Simulation summary

hydrogen interstitial close to the amorphous HfO2/amorphous SiO2 interface, site in a-HfO2 at 5.5 Å from interface no. 2, bound to 1 O in the +2 state and to 3 Hf in the -1 state
functional: r²SCAN
remark: one site in one model; the same calculation in HSE06 missed its lab check
transition level above valence band of amorphous HfO2 (+1/-1): 3.16 eV